First-principles data

Formula	Symmetry	Functional	Result
MgCdSe2	Cm	r2SCAN+rVV10 and r2SCAN	stiffness coefficient c11 75.0 GPa; stiffness coefficient c12 39.7 GPa; stiffness coefficient c13 42.1 GPa; stiffness coefficient c22 73.9 GPa; stiffness coefficient c23 43.3 GPa; stiffness coefficient c33 70.5 GPa
monoclinic CrCsP2S7	C2	r2SCAN and HSE06	stiffness coefficient c46 -0.4 GPa